{"formula": "trigonal AuAl3P4", "sg": "P3m1", "xc": "r2SCAN meta-GGA", "density of states within about 0.2 eV of the Fermi level [states/eV per atom]": 0.280}